LAK on r2SCAN+rVV10 geometries gives 2H-MoS2 (P63/mmc) substitutionally doped with technetium to 7.7×10²⁰ cm⁻³ (4.17% of the molybdenum sites) (bulk, supercell with neutral dopants, fixed undoped r2SCAN+rVV10 lattice, Wyckoff site symmetry mm2, spin-orbit coupling omitted) (remark: not checked against measurements; another form is close in energy, and other methods may prefer it) a computed mean in-gap impurity-band position ⟨E_IB⟩ − E_VBM (majority spin) of 0.58 eV, a computed E_bottom(in-gap impurity band, majority spin) − E_V of 0.42 eV, a computed majority-spin in-gap impurity band maximum above the valence band edge of 0.65 eV, a majority-spin in-gap impurity band (IB) filling factor of 100 %, a weight of the majority-spin in-gap impurity states on the Tc site of 30 % and a weight of the majority-spin in-gap impurity band on the neighbors of Tc of 15 %.